| Formula | Space group | Case | Functional | Work function Φ [eV] |
|---|---|---|---|---|
| T2-phase B₂GeTa₅ | - | (0 0 1) facet | r2SCAN | 4.6 |
| NiPt₂Sc₃ | P3̄m1 | (112̄0) facet, treated as non-magnetic | r2SCAN | 3.6 |
| Ni3Cu6Ag2Au2Al6 | Cmmm | (010) surface, no spin | r2SCAN | 4.2 |
| Co₂InSnW₄ | Cmcm | (0 1 0) facet | r2SCAN | 4.6 |
| HfRe | Pm3̄m | (1 1 0) facet | r2SCAN | 4.6 |
| TaFeAs | F-43m | (110) surface, no spin | r2SCAN | 4.1 |
| Au₁₄Ba₁₃Bi₁₄ | P3̄ | (101̄1) facet | r2SCAN | 3.8 |
| YPtGe | Pnma | (201) surface | r2SCAN | 3.6 |